Crystal  Symmetry  Theory  Result
sodium titanium oxide (Na<sub>8</sub>Ti<sub>5</sub>O<sub>14</sub>)  P-1  r²SCAN  hole mass along an axis tilted 4° from [111] 36 mₑ
zinc nickel fluoride (ZnNiF<sub>6</sub>)  R-3  r2SCAN+U  effective mass of holes in the a–b plane 7.4 mₑ; c-axis hole effective mass 20 mₑ
potassium uranium tin telluride (K<sub>2</sub>U<sub>2</sub>SnTe<sub>6</sub>)  C2/m  r2SCAN+rVV10  m<sub>h</sub>* (∥ a) 3.9 mₑ
Nd<sub>4</sub>Cu(TeO<sub>3</sub>)<sub>5</sub>Cl<sub>3</sub>  C2  r²SCAN  hole effective mass along b 6.7 mₑ
bismuth vanadium oxide (BiV<sub>3</sub>O<sub>9</sub>)  C222<sub>1</sub>  r²SCAN  m<sub>h</sub>* (∥ a) 2.0 mₑ; hole effective mass along b 2.6 mₑ; c-axis hole effective mass 32 mₑ
C<sub>12</sub>H<sub>10</sub>Br<sub>2</sub>  C2/c  r2SCAN+rVV10  m<sub>h</sub>* (∥ a) 3.5 mₑ; hole effective mass along b 34 mₑ; out-of-plane hole effective mass (⊥ ab) 41 mₑ
calcium plutonium selenide (CaPu<sub>2</sub>Se<sub>4</sub>)  I-42d  r²SCAN  effective mass of holes in the a–b plane 7.5 mₑ; c-axis hole effective mass 9.2 mₑ
yttrium manganese chloride (YMnCl<sub>6</sub>)  C2  r2SCAN+U+rVV10  hole mass along an axis tilted 10° from [101] 1.0 mₑ; hole effective mass along b 2.4 mₑ; hole mass along an axis tilted 8° from [10−1] 23 mₑ
intermetallic Ti<sub>3</sub>Pt<sub>4</sub>Bi<sub>4</sub>  I-42m  r²SCAN  effective mass of holes in the a–b plane 0.45 mₑ; c-axis hole effective mass 31 mₑ
Ni2CoBr6  C2/m  r2SCAN+U+rVV10  hole effective mass along b 1.5 mₑ; hole mass along an axis tilted 26° from [101] 1.9 mₑ
potassium beryllium oxide (K<sub>2</sub>Be<sub>2</sub>O<sub>3</sub>)  P2<sub>1</sub>/c  r²SCAN  m<sub>h</sub> at 2° to [001] 1.2 mₑ; hole effective mass along b 3.6 mₑ; m<sub>h</sub>* (2° from a*) 5.7 mₑ
CsRbSeF<sub>6</sub>  P3m1  r²SCAN  effective mass of holes in the a–b plane 4.6 mₑ
C<sub>7</sub>H<sub>7</sub>ClN<sub>2</sub>  Cc  r2SCAN+rVV10  m<sub>h</sub> at 15° to [001] 4.4 mₑ; m<sub>h</sub>* (15° from a*) 4.5 mₑ; hole effective mass along b 32 mₑ
Bi2Ge3O9  P63/m  r²SCAN  effective mass of holes in the a–b plane 1.7 mₑ; c-axis hole effective mass 1.7 mₑ
silicon monophosphide  C2/m  r2SCAN+rVV10  m<sub>h</sub>* (∥ a) 0.33 mₑ; hole effective mass along b 1.1 mₑ; out-of-plane hole effective mass (⊥ ab) 22 mₑ
C6H10BF4N3O2  P21  r2SCAN+rVV10  hole effective mass along b 2.8 mₑ; hole eff. mass (9° from ab-plane normal) 6.4 mₑ; hole effective mass at 9° from the a axis 15 mₑ